Computed values

With r²SCAN+rVV10, we obtain for a shorted capacitor of polar (Pca21) Hf0.5Zr0.5O2 (001) between Pt(110) electrodes (8 cation planes thick, ordered alloy, fcc Pt strained to fit the film, abrupt single-domain model, polarization counted from cubic fluorite, at the interface that the polarization points away from) (remark: not checked against measurements; the electrode is strained by up to 5.7%; an electrode reconstructed) an interfacial Zr–Pt contact density (Zr in the film, Pt in the electrode) of 7.6 per nm², a shortest Zr(film)–Pt(electrode) distance of 2.96 Å and an interatomic distance averaged over Zr(film)···Pt(electrode) contacts of 3.34 Å.